Calculated properties

We ran DFT-PBEsol on a periodic (001) heterostructure of rutile-structured TiO₂ and HfO₂ (7 and 1 cation planes in turn, stress-free, space group Pmna, the ideal rutile cell's axes a ≤ b) (remark: not checked against measurements) and found that its cell length a is 4.630 Å, its unit-cell dimension b is 4.630 Å, its lattice parameter c is 2.978 Å, its cell volume divided by the number of formula units is 31.91 Å^3 and its max. cell-angle deviation from 90° is 0.6 degrees. When Y-doped polar orthorhombic (Pca2_1) ZrO₂ with Y on 6.25% of cation sites, compensating vacancies on 1.56% and uncompensated vacancies on 3.12% of the O sites (stress-free, one quasi-random Zr30Y2O61 cell) is calculated with DFT-PBEsol (remark: not checked against measurements), the a-axis lattice parameter is 5.252 Å, the cell length b is 5.059 Å and the lattice constant c is 5.086 Å. When polar orthorhombic (Pca21) HfO2 with Ca on 3.12% of the cation sites and compensating vacancies on 1.56% of the O sites ((111) film at +1% biaxial strain, one quasi-random Hf31CaO63 cell) is calculated with DFT (LDA) (remark: not checked against measurements), the a-axis lattice parameter is 5.207 Å, the cell length b is 5.004 Å and the lattice constant c is 5.031 Å. We ran DFT (LDA) on polar orthorhombic (Pca21) Hf0.5Zr0.5O2 with La on 12.5% of the cation sites and W on 6.25% of the cation sites (stress-free, one quasi-random Hf13Zr13La4W2O64 cell) (remark: not checked against measurements) and found that its a-axis lattice parameter is 5.263 Å, its cell length b is 5.073 Å and its lattice constant c is 5.095 Å. When layered hexagonal (held flat) AlN with Yb on 25% of the cation sites (stress-free, one quasi-random Al36Yb12N48 cell) is calculated with r²SCAN+rVV10 (remark: not checked against measurements), the a-axis lattice parameter is 3.438 Å and the lattice constant c is 4.404 Å. When ZB Al₀.₆₇Sc₀.₃₃N:Ti,C (4.17% of cations replaced by Ti, 4.17% of anions by C) (stress-free, one quasi-random Al30Sc16Ti2C2N46 cell) is calculated with DFT-PBEsol (remark: not checked against measurements), the a-axis lattice parameter is 4.548 Å. When wurtzite Al0.75Sc0.25N with In on 16.7% of the cation sites (stress-free, one quasi-random Al28Sc12In8N48 cell) is calculated with DFT-PBEsol (remark: not checked against measurements), the a-axis lattice parameter is 3.284 Å and the lattice constant c is 5.152 Å. When rock salt-type GaN:Zn,Si (16.7% Zn, 16.7% Si, relative to all cations) (stress-free, one quasi-random Ga32Zn8Si8N48 cell) is calculated with DFT-r2SCAN (remark: not checked against measurements), the a-axis lattice parameter is 4.199 Å. When Ge-doped zinc-blende Al₀.₆₇Sc₀.₃₃N (18.8% of cation sites) with 6.25% compensating cation vacancies (stress-free, one quasi-random Al20Sc16Ge9N48 cell) is calculated with r²SCAN+rVV10 (remark: not checked against measurements), the a-axis lattice parameter is 4.549 Å. When anatase-phase TiO₂ with 2 Al substituted for Ti and 1 O atom removed in a cell of 8 formula units (lowest arrangement found, stress-free, space group P-1, the ideal anatase cell's axes a ≤ b) is calculated with DFT (LDA) (remark: not checked against measurements; the anatase cell is partly reconstructed; a lower form of the anatase cell exists; its symmetry isn't settled), the cell length a is 3.392 Å, the unit-cell dimension b is 3.578 Å, the lattice parameter c is 10.212 Å, the cell volume divided by the number of formula units is 30.12 Å^3 and the max. cell-angle deviation from 90° is 13.0 degrees. We ran DFT (LDA) on layered hexagonal (held flat) Al0.67Sc0.33N with compensating vacancies on 2.08% of the cation sites and compensating vacancies on 2.08% of the N sites (stress-free, one quasi-random Al31Sc16N47 cell) and found that its a-axis lattice parameter is 3.411 Å and its lattice constant c is 4.240 Å. We ran DFT-PBEsol on AlAs (F-43m) and found that its a-axis length is 5.675 Å. When it is measured, a = 5.62 Å (zincblende, 298 K).